At the rev-vdW-DF2 level, CO2 on Si-terminated tetragonal WSi2(112) with 12.9 preadsorbed O atoms per nm² (1.24 nm² surface supercell) (remark: the surface itself rearranges; the layer rearranges into a higher form than its reference, and a lower one may exist; may include a further rebuilding of the surface) shows a shortest O–Si bond length between adsorbate and surface of 1.71 Å, a shortest C–W bond length between adsorbate and surface of 2.18 Å and a longest O-C bond length in the adsorbate of 1.33 Å.